formula & space group & functional & volume [Å³/atom] \\
\hline
ReOs & Pmma & r2SCAN & 14.3 \\